First-principles data

Formula, Space group, Theory, Result
monoclinic ZrSnPt2Se8, Pm, PBE0, calculated band-gap energy 1.87 eV
tetragonal SrO3, P-421m, hybrid DFT (HSE06), bulk modulus K 73 GPa